CrPt₂Al in P4/mmm, no. 123 was studied in DFT (LDA) (remark: doubtful: it includes the strain energy of another functional's geometry), where its ΔEf equals -0.49 eV/atom.

Within LAK, Te substituting for As (6-fold site) in WAs2 in C2/m (1 in 24) is found to have an average DOS within approximately ±0.4 eV of the Fermi level of 0.379 states/eV per atom.

Pb(Sn) in ZnGa₂SnN₄ in Pmm2, no. 25 (1-in-4 replacement) was studied in DFT-HSE06, where its calculated electronic gap between occupied and empty levels equals 0.857 eV.

The (110) face of TiRhCu in I4mm, no. 107 (6.7 Å thick film) was studied in r2SCAN+SOC, where its workfunction equals 4.53 eV.

Within DFT-PBEsol, Sc₈TeSe₃ in Amm2, no. 38 is found to have a V/N of 19.6 Å3/atom.

Within DFT-r2SCAN, the (112̄0) face of La₃Bi₂S in P3̄m1, no. 164 (4.5 Å thick film) is found to have an average DOS within approximately ±0.2 eV of the Fermi level of 0.472 states/eV per atom.

The (010) surface of LiO in Pnma (9.8 Å film) was studied in MACE-MPA-0 (machine-learned potential), where its surface energy equals 0.58 J/m2.

Zr₃Ti₂Pt₃ in P6₃/mcm, no. 193 was studied in HISS, where its average DOS within approximately ±0.4 eV of the Fermi level equals 0.625 states/eV per atom.